At the a collision-limit estimate on PBE0-D3(BJ) level, the gas-phase reaction SiF3(NHEt) → SiF3 + NHEt (remark: not checked against measurements) shows an upper bound on log10(k∞/s⁻¹) at 200 °C of -30.5, an upper bound on log10(k∞/s⁻¹) at 300 °C of -21.9 and an upper bound on log10(k∞/s⁻¹) at 400 °C of -15.8.